MoTeSe (No. 160) by r2SCAN+rVV10 → Mo phonon band center 215 1/cm, Te phonon band center 141 1/cm, Se phonon band center 182 1/cm